IrBaAs2 (space group Cmcm), (001) surface plane, thickness t = 4.5 Å; r2SCAN; nearest-neighbor distance averaged over all atoms 2.668 Å; slab thickness between the outermost nuclei 2.833 Å; minimum distance between any two atoms 2.366 Å
AlZnMg3 (space group C2/m), (001) surface plane, thickness t = 8.3 Å; r2SCAN; nearest-neighbor distance averaged over all atoms 2.770 Å; slab thickness between the outermost nuclei 6.996 Å; minimum distance between any two atoms 2.686 Å
AgPd8 (space group I4/mmm), (110) surface plane, thickness t = 11.7 Å; r2SCAN; nearest-neighbor distance averaged over all atoms 2.761 Å; slab thickness between the outermost nuclei 9.806 Å; minimum distance between any two atoms 2.753 Å
Rh3TaTi2 (space group P4/mmm), (110) surface plane, thickness t = 8.2 Å; r2SCAN; nearest-neighbor distance averaged over all atoms 2.594 Å; slab thickness between the outermost nuclei 6.734 Å; minimum distance between any two atoms 2.493 Å